With r2SCAN+rVV10, we obtain for ScTi₂Sb (Cmcm, orthorhombic) (remark: the magnetic order is undecided) a magnetic moment of 0.0 μB per atom.
With r2SCAN meta-GGA, we obtain for Li3SbO4 (P2/c) a magnetic moment of 0.0 μB per atom.
Calculations on Li₃BaInO₄ (P4₂/m, tetragonal) with r2SCAN meta-GGA yield a magnetic moment of 0.0 μB per atom.
Calculations on HfCuSi (Pnma, orthorhombic) with r2SCAN meta-GGA yield a magnetic moment of 0.0 μB per atom.
Calculations on PbReO4Cl (Pmn21) with HSE06+D3 yield a magnetic moment of 0.0 μB per atom.
Calculations on Mg2HfB4 (R-3m) with r2SCAN meta-GGA yield a magnetic moment of 0.0 μB per atom.
Calculations on CaYOF₃ (P4/nmm, tetragonal) with r2SCAN+rVV10 yield a magnetic moment of 0.0 μB per atom.
Calculations on NaAs₄O₆Cl (P6/mmm, hexagonal) with vdW-DF3-opt2 yield a magnetic moment of 0.0 μB per atom.
With r2SCAN meta-GGA, we obtain for La₂Rh₂Pb (P4/mbm, tetragonal) a magnetic moment of 0.0 μB per atom.
Calculations on RbLiZnO2 (I-4m2) with r2SCAN meta-GGA yield a magnetic moment of 0.0 μB per atom.
With r2SCAN+rVV10, we obtain for Cs2PdCl4 (I4/mmm) a magnetic moment of 0.0 μB per atom.
With r2SCAN meta-GGA, we obtain for NbPtAu (P4/nmm, tetragonal) a magnetic moment of 0.0 μB per atom.